Task: estimate the DFT (PBEsol) result for Au2InSn (space group Pm) (Pm order with 0% unlike pairs) (remark: doubtful).
Answer: energy relative to the R3m ordering 10.60 meV/atom

Q: What does DFT (PBEsol) give for intermetallic TiCu6Al5 (space group Cmmm)?
A: The density of states within about 0.4 eV of the Fermi energy is 0.434 states/eV per atom.

Q: What does HSE06+D3 give for the ruthenium oxide RuO4 (space group C2/c) (under biaxial strain of -2% in the (001) plane)?
A: The calculated energy gap is 3.82 eV.

Task: estimate the hybrid DFT (HSE06) result for the barium vanadium manganese phosphide BaVMnP2 (space group I-4m2) (under biaxial strain of -0.75% in the (001) plane) (remark: doubtful).
Answer: calculated energy gap 0.00 eV